Calculated properties

baddeleyite-type HfO2, As incorporated on the Hf sublattice, charge +1 by r2SCAN => distance of the arsenic atom from its nominal lattice position 0.26 Å